Computed values

| crystal | symmetry | case | method | result |
|---|---|---|---|---|
| Cu₂In₂Te₃S | C2 | - | PET-OMAD-S (machine-learned potential) | volume per atom 27 A^3/atom |
| BaAu₂GeTe₄ | I222 | - | HSE06 | formation energy per atom -0.6 eV atom⁻¹ |
| Mg₂SSe | P3m1 | - | r2SCAN | ΔE relative to R3̄m -0.23 meV atom⁻¹ |
| Ba2SrCa3Mg6 | C2/m | - | SevenNet-0 (machine-learned potential) | transverse acoustic velocity v_T in polycrystalline form 1.862 km/s; θ_D from the mean sound velocity 188.4 K |
| YGaO₂S | P4mm | - | RPA@r²SCAN | formation energy per atom -2.6 eV atom⁻¹ |
| BaPBiO6 | P312 | on the lattice of BaVBiO6 | HSE06 | calculated smallest direct gap 2.340 eV |
| ScLiTe2 | R3m | - | r2SCAN | harmonic average of the effective mass of holes over crystal directions 0.308 m_e |
| GeSeTe | C2/m | - | r²SCAN+rVV10 | lowest Γ-point phonon frequency excluding acoustic modes (imaginary reported as negative) 51.47 cm-1 |